First-principles data

(11-20) rhombohedral Pb2CGe surface in R3m, film 8.2 angstroms in thickness / PBEsol (remark: doubtful: the cells may differ in a second way, such as a distortion that only some of them made, so their differences needn't come from the stated change) / work function 3.84 eV
(0 1 0) orthorhombic NbW surface in Cmmm, film 15.9 angstroms in thickness / PBEsol+SOC / work function 4.66 eV